Computed values

1. Rb4InCrCl8 (Cmmm): a learned potential, on a structure that the potential relaxed and DFT didn't volume after relaxation with a machine-learning interatomic potential instead of DFT 31.11 Å3/atom, formation energy from a machine-learning potential on its own relaxed structure without DFT relaxation -1.818 eV/atom, MLIP energy above competing phases (MLIP-relaxed structure, no DFT relaxation) 84 meV/atom